Computed values

Measurements on GaAs (cubic, F-43m) find an electronic permittivity of 10.9. wurtzite GaAs was studied in r2SCAN meta-GGA, where its high-frequency dielectric constant ε_∞ (r2SCAN) equals 10.93.
CuGaBr4 (space group P-42c) was studied in r2SCAN meta-GGA, where its high-frequency dielectric constant ε_∞ (r2SCAN) equals 3.89.
Within r2SCAN meta-GGA, SrNb2O6 (space group C2/c) is found to have a high-frequency dielectric constant ε_∞ (r2SCAN) of 4.61.
Ca3AlAs3 (space group Pnma) was studied in r2SCAN meta-GGA, where its high-frequency dielectric constant ε_∞ (r2SCAN) equals 8.44.
pyrite-type GeN2 was studied in r2SCAN meta-GGA, where its high-frequency dielectric constant ε_∞ (r2SCAN) equals 6.76.
Within r2SCAN meta-GGA, GaGeBr (space group Cmcm) is found to have a high-frequency dielectric constant ε_∞ (r2SCAN) of 8.49.
Within r2SCAN meta-GGA, CaZrTi2O7 (space group P-1) is found to have a high-frequency dielectric constant ε_∞ (r2SCAN) of 5.20.
Within r2SCAN meta-GGA, CsGaS2-mC16 is found to have a high-frequency dielectric constant ε_∞ (r2SCAN) of 3.53.
AlTe (space group P-6m2) was studied in r2SCAN meta-GGA, where its high-frequency dielectric constant ε_∞ (r2SCAN) equals 6.69.
Within r2SCAN meta-GGA, BaTiN2 (space group P4/nmm) is found to have a high-frequency dielectric constant ε_∞ (r2SCAN) of 7.63.
TbHI2 (space group R3m) was studied in r2SCAN meta-GGA, where its high-frequency dielectric constant ε_∞ (r2SCAN) equals 4.85.
Within r2SCAN meta-GGA, Ba2TiOF6 (space group Cc) is found to have a high-frequency dielectric constant ε_∞ (r2SCAN) of 2.69.
alpha-Zn3V2O8 was studied in r2SCAN meta-GGA, where its high-frequency dielectric constant ε_∞ (r2SCAN) equals 4.58.
Within r2SCAN meta-GGA, Ca3Tm2Ge3O12 (space group Ia-3d) is found to have a high-frequency dielectric constant ε_∞ (r2SCAN) of 3.38.
Within r2SCAN meta-GGA, SrSm2O4 (space group Fd-3m) is found to have a high-frequency dielectric constant ε_∞ (r2SCAN) of 3.60.
Na3AlAs2 (space group Ibam) was studied in r2SCAN meta-GGA, where its high-frequency dielectric constant ε_∞ (r2SCAN) equals 6.42.
cubic PbHfO3 (space group Pm-3m) was studied in r2SCAN meta-GGA, where its high-frequency dielectric constant ε_∞ (r2SCAN) equals 6.01.
La3GaSe6 (space group Cmc21) was studied in r2SCAN meta-GGA, where its high-frequency dielectric constant ε_∞ (r2SCAN) equals 6.63.
Within r2SCAN meta-GGA, half-Heusler ZrNiSn (space group F-43m) is found to have a high-frequency dielectric constant ε_∞ (r2SCAN) of 19.31.
Lu2Ge2O7 (space group C2/m) was studied in r2SCAN meta-GGA, where its high-frequency dielectric constant ε_∞ (r2SCAN) equals 3.33.
Within r2SCAN meta-GGA, γ-Ag2WO4 (space group Fd-3m) is found to have a high-frequency dielectric constant ε_∞ (r2SCAN) of 4.34.
chalcopyrite BeSnP2 was studied in r2SCAN meta-GGA, where its high-frequency dielectric constant ε_∞ (r2SCAN) equals 9.81.
SrPb3S4 (space group R-3m) was studied in r2SCAN meta-GGA, where its high-frequency dielectric constant ε_∞ (r2SCAN) equals 9.12.
Within r2SCAN meta-GGA, RbInMo2O8 (space group P-3m1) is found to have a high-frequency dielectric constant ε_∞ (r2SCAN) of 2.88.